DFT results

Task: estimate the transition-state theory on HSE06-D3(BJ)//r2SCAN+rVV10 result for tetrakis(dimethylamido)hafnium adsorbed on a full inhibitor layer of aniline (bound by aniline + OH* → C6H6N* + H2O; 2.3 per nm²) on hydroxylated monoclinic ZrO2(-111) with 4.5 bridging OH nm⁻² (1.33 nm² supercell) (remark: not checked against measurements; it binds more strongly between the inhibitors; rates may be too high at low temperature; with estimated vibrations).
Answer: Arrhenius activation energy of molecular desorption (250 °C) 1.02 eV, log10 of the rate constant of molecular desorption in s⁻¹ (150 °C) 6.9, log10 of the rate constant of molecular desorption in s⁻¹ (250 °C) 9.3 and log10 of the rate constant of molecular desorption in s⁻¹ (350 °C) 10.8

Q: What does transition-state theory on rev-vdW-DF2//r2SCAN+rVV10 give for ethanol adsorbed on amorphous WO3 with 4.1 OH per nm² (a model of tungsten's native oxide) (1.46 nm² cell) (remark: not checked against measurements; one patch of a glass that a learned potential made)?
A: The Arrhenius activation energy of molecular desorption (250 °C) is 0.78 eV, the log10 of the rate constant of molecular desorption in s⁻¹ (150 °C) is 8.6, the log10 of the rate constant of molecular desorption in s⁻¹ (250 °C) is 10.4, the log10 of the rate constant of molecular desorption in s⁻¹ (350 °C) is 11.6 and the log10 of the rate constant of molecular desorption in s⁻¹ (450 °C) is 12.4.

Task: estimate the transition-state theory on r2SCAN+rVV10 result for (diisopropylamino)silane adsorbed on amorphous SiO2 with 4.1 OH per nm² (1.45 nm² cell) (remark: not checked against measurements; one patch of a glass that a learned potential made; the reference surface relaxed to a lower form; the slab has a lower form).
Answer: Arrhenius activation energy of molecular desorption (250 °C) 1.01 eV, log10 of the prefactor of molecular desorption in s⁻¹ (250 °C) 19.4, log10 of the rate constant of molecular desorption in s⁻¹ (150 °C) 7.3, log10 of the rate constant of molecular desorption in s⁻¹ (250 °C) 9.7, log10 of the rate constant of molecular desorption in s⁻¹ (350 °C) 11.2 and log10 of the rate constant of molecular desorption in s⁻¹ (450 °C) 12.3

Task: estimate the transition-state theory on r2SCAN+rVV10 result for tricarbonyl(trimethylenemethane)ruthenium adsorbed on a full inhibitor layer of butanal (bound by butanal → C4H7O* + H*; 3.8 per nm²) on bare C54-TiSi2(001) (1.57 nm² cell) (remark: not checked against measurements; the inhibitors move aside, over an unknown barrier; the slab has a lower form; with estimated vibrations).
Answer: Arrhenius activation energy of molecular desorption (250 °C) 0.54 eV, log10 of the prefactor of molecular desorption in s⁻¹ (250 °C) 17.6, log10 of the rate constant of molecular desorption in s⁻¹ (150 °C) 11.1 and log10 of the rate constant of molecular desorption in s⁻¹ (250 °C) 12.3

Q: What does transition-state theory on HSE06-D3(BJ)//r2SCAN+rVV10 give for (1-ethyl-1,4-cyclohexadiene)(ethylbenzene)ruthenium adsorbed on amorphous Al2O3 with 7.2 OH per nm² (1.11 nm² cell) (remark: not checked against measurements; one patch of a glass that a learned potential made; the slab has a lower form)?
A: The Arrhenius activation energy of molecular desorption (250 °C) is 1.24 eV, the log10 of the rate constant of molecular desorption in s⁻¹ (150 °C) is 3.8, the log10 of the rate constant of molecular desorption in s⁻¹ (250 °C) is 6.6, the log10 of the rate constant of molecular desorption in s⁻¹ (350 °C) is 8.5 and the log10 of the rate constant of molecular desorption in s⁻¹ (450 °C) is 9.9.

Task: estimate the transition-state theory on optB88-vdW//r2SCAN+rVV10 result for bis(ethylcyclopentadienyl)ruthenium adsorbed on a full inhibitor layer of (dimethylamino)trimethylsilane (bound by SiMe3(NMe2) + H* → SiC3H9* + C2H7N; 3.4 per nm²), less one molecule per cell, on amorphous TiO2 with 4.1×10¹⁴ OH/cm² (1.46 nm² supercell) (remark: not checked against measurements; one patch of a glass that a learned potential made; with estimated vibrations).
Answer: Arrhenius activation energy of molecular desorption (250 °C) 1.10 eV, log10 of the rate constant of molecular desorption in s⁻¹ (150 °C) 5.1, log10 of the rate constant of molecular desorption in s⁻¹ (250 °C) 7.7 and log10 of the rate constant of molecular desorption in s⁻¹ (350 °C) 9.3

Q: What does transition-state theory on rev-vdW-DF2//r2SCAN+rVV10 give for butyl(dimethylamino)dimethylsilane adsorbed on clean Ru(0001) surface (1.01 nm² supercell) (remark: this method missed its lab check on desorption; crowded by its periodic images)?
A: The Arrhenius activation energy of molecular desorption (250 °C) is 1.40 eV, the log10 of the rate constant of molecular desorption in s⁻¹ (150 °C) is 3.5, the log10 of the rate constant of molecular desorption in s⁻¹ (250 °C) is 6.7, the log10 of the rate constant of molecular desorption in s⁻¹ (350 °C) is 8.9 and the log10 of the rate constant of molecular desorption in s⁻¹ (450 °C) is 10.4.

Q: What does transition-state theory on optB88-vdW//r2SCAN+rVV10 give for (diisopropylamino)silane adsorbed on a full inhibitor layer of (dimethylamino)trimethylsilane (bound by SiMe3(NMe2) → SiC5H14N* + ½ H2; 2.0 per nm²) on clean W(110) surface (1.48 nm² supercell) (remark: not checked against measurements; the inhibitors move aside, over an unknown barrier; with estimated vibrations)?
A: The Arrhenius activation energy of molecular desorption (250 °C) is 0.99 eV, the log10 of the rate constant of molecular desorption in s⁻¹ (150 °C) is 6.9, the log10 of the rate constant of molecular desorption in s⁻¹ (250 °C) is 9.2 and the log10 of the rate constant of molecular desorption in s⁻¹ (350 °C) is 10.7.

Q: What does transition-state theory on r2SCAN+rVV10 give for tetrakis(dimethylamido)hafnium adsorbed on a full inhibitor layer of aniline (bound by aniline → aniline*; 1.8 per nm²) on bare Pt(111) (1.67 nm² cell) (remark: not checked against measurements; with estimated vibrations)?
A: The Arrhenius activation energy of molecular desorption (250 °C) is 1.28 eV, the log10 of the prefactor of molecular desorption in s⁻¹ (250 °C) is 23.0, the log10 of the rate constant of molecular desorption in s⁻¹ (150 °C) is 7.7, the log10 of the rate constant of molecular desorption in s⁻¹ (250 °C) is 10.6 and the log10 of the rate constant of molecular desorption in s⁻¹ (350 °C) is 12.6.

Task: estimate the transition-state theory on optB88-vdW//r2SCAN+rVV10 result for HfI4 adsorbed on a full inhibitor layer of acetic acid (bound by AcOH + OH* → C2H3O2* + H2O; 6.7 per nm²) on amorphous HfO2 with 6.7 OH per nm² (1.19 nm² cell) (remark: not checked against measurements; one patch of a glass that a learned potential made; with estimated vibrations).
Answer: Arrhenius activation energy of molecular desorption (250 °C) 1.60 eV, log10 of the rate constant of molecular desorption in s⁻¹ (150 °C) 0.2, log10 of the rate constant of molecular desorption in s⁻¹ (250 °C) 3.8 and log10 of the rate constant of molecular desorption in s⁻¹ (350 °C) 6.3

Q: What does transition-state theory on optB88-vdW//r2SCAN+rVV10 give for MoCl5 adsorbed on a full inhibitor layer of benzaldehyde (bound by benzaldehyde → C7H5O* + ½ H2; 2.0 per nm²) on clean Mo(110) surface (1.54 nm² supercell) (remark: not checked against measurements; with estimated vibrations)?
A: The Arrhenius activation energy of molecular desorption (400 °C) is 2.29 eV, the log10 of the rate constant of molecular desorption in s⁻¹ (250 °C) is -4.1, the log10 of the rate constant of molecular desorption in s⁻¹ (400 °C) is 0.9 and the log10 of the rate constant of molecular desorption in s⁻¹ (550 °C) is 4.0.

Task: estimate the transition-state theory on optB88-vdW//r2SCAN+rVV10 result for Mo(CO)6 adsorbed on TiN(111), with a full layer of O in the places of the next N, and H on one O in three (0.93 nm² cell) (remark: not checked against measurements).
Answer: Arrhenius activation energy of molecular desorption (250 °C) 0.49 eV, log10 of the rate constant of molecular desorption in s⁻¹ (150 °C) 11.0, log10 of the rate constant of molecular desorption in s⁻¹ (250 °C) 12.2 and log10 of the rate constant of molecular desorption in s⁻¹ (350 °C) 12.9

Q: What does transition-state theory on optB88-vdW//r2SCAN+rVV10 give for tetrakis(ethylmethylamido)hafnium adsorbed on a full inhibitor layer of pyridine (bound by pyridine → C5H4N* + ½ H2; 4.7 per nm²), less one molecule per cell, on bare Cu(111) (1.48 nm² cell) (remark: not checked against measurements; with estimated vibrations)?
A: The Arrhenius activation energy of molecular desorption (250 °C) is 1.20 eV, the log10 of the rate constant of molecular desorption in s⁻¹ (150 °C) is 6.2, the log10 of the rate constant of molecular desorption in s⁻¹ (250 °C) is 8.9 and the log10 of the rate constant of molecular desorption in s⁻¹ (350 °C) is 10.7.

Task: estimate the transition-state theory on rev-vdW-DF2//r2SCAN+rVV10 result for MoO2Cl2 adsorbed on bare cubic TaN(100), distorted (1.54 nm² cell) (remark: not checked against measurements; its electronic state is in doubt; the ideal slab's distortion is peculiar to this cell).
Answer: Arrhenius activation energy of molecular desorption (250 °C) 5.71 eV, log10 of the rate constant of molecular desorption in s⁻¹ (150 °C) -48.5, log10 of the rate constant of molecular desorption in s⁻¹ (250 °C) -35.4, log10 of the rate constant of molecular desorption in s⁻¹ (350 °C) -26.6 and log10 of the rate constant of molecular desorption in s⁻¹ (450 °C) -20.3

Task: estimate the transition-state theory on r2SCAN+rVV10 result for TiI4 adsorbed on amorphous Si3N4 with 4.3 NH2 and 4.3 NH per nm² (1.16 nm² cell) (remark: not checked against measurements; one patch of a glass that a learned potential made; the slab has a lower form).
Answer: Arrhenius activation energy of molecular desorption (250 °C) 1.17 eV, log10 of the prefactor of molecular desorption in s⁻¹ (250 °C) 17.9, log10 of the rate constant of molecular desorption in s⁻¹ (150 °C) 3.9, log10 of the rate constant of molecular desorption in s⁻¹ (250 °C) 6.6, log10 of the rate constant of molecular desorption in s⁻¹ (350 °C) 8.4 and log10 of the rate constant of molecular desorption in s⁻¹ (450 °C) 9.7

Q: What does transition-state theory on optB88-vdW//r2SCAN+rVV10 give for MoCl5 adsorbed on a full inhibitor layer of butylphosphonic acid (bound by BuPO3H2 + H* → PC4H10O3* + H2; 5.1 per nm²) on H-terminated Si(100)-(2×1), one H per surface dimer atom (1.18 nm² supercell) (remark: not checked against measurements; with estimated vibrations)?
A: The Arrhenius activation energy of molecular desorption (400 °C) is 0.78 eV, the log10 of the rate constant of molecular desorption in s⁻¹ (250 °C) is 9.0, the log10 of the rate constant of molecular desorption in s⁻¹ (400 °C) is 10.7 and the log10 of the rate constant of molecular desorption in s⁻¹ (550 °C) is 11.7.